LuGeBi (space group Cmcm, no. 63)
functional: PBEsol+U+D3(BJ)
atomic volume: 22.6 Å^3/atom

HgSiSe (space group Pmn2₁, no. 31)
functional: PBEsol
E_form: 0.00 eV/atom

Ni₃Ge (space group P6₃/mmc, no. 194)
functional: HSE06
remark: without LO-TO splitting
ω_max(Γ): 297 cm^-1

HfTaV (space group Imma, no. 74)
functional: PET-MAD-S 1.6 (machine-learned potential)
lowest optical-branch frequency at the BZ center (negative for an imaginary mode): 87.98 cm^-1

Ca₂Br₃F (space group Pn3̄m, no. 224)
functional: r2SCAN
atomic volume: 26.7 Å^3/atom

Pt₂CuIn (space group I4/mmm, no. 139)
functional: PET-OMat-S (machine-learned potential)
Hill shear modulus: 55.08 GPa
modulus of elasticity (Hill average): 148.9 GPa
elastic constant C11: 223.1 GPa
elastic constant C12: 139.8 GPa
elastic constant C13: 139.1 GPa
elastic constant C33: 226.1 GPa

Sc₂HfRu₂ (space group P3̄m1, no. 164)
functional: MACE-MPA-0 (machine-learned potential)
atomic volume: 19.7 Å^3/atom

Sc₂Ge (space group P4/nmm, no. 129), keeping the Ti₂Ge lattice
functional: PBEsol
electrical resistivity at 300 K: 43.1 μΩ cm